First-principles data

| crystal | case | method | remark | result |
|---|---|---|---|---|
| Si0.5Ge0.5(100), with OH on each dimer's Si and H on its Ge, on alternate sides of the row | reaction O-H* + MoO2Cl2 → O-MoO2Cl* + HCl (first ligand exchange), 1.22 nm² surface cell | rev-vdW-DF2//r2SCAN+rVV10 | not checked against measurements; one random arrangement of the alloy | adsorption energy before reaction (negative if bound) -0.75 eV; net reaction energy including product desorption, from separated reactants to separated products -0.45 eV; reaction energy from separated reactants to adsorbed products, before desorption -0.83 eV; energy required to desorb the gaseous product 0.38 eV |
| otherwise Cl-covered Si(001) with a (2×1) reconstruction | reaction SiH2I2(g) → SiH2I* + I* (dissociative adsorption) at the two atoms of one dimer (bare Si and bare Si), 2.36 nm² surface cell | RPBE//r2SCAN+rVV10 | not checked against measurements | adsorption energy before reaction (negative if bound) -0.10 eV; overall reaction energy, from the separated reactants to the product -1.16 eV |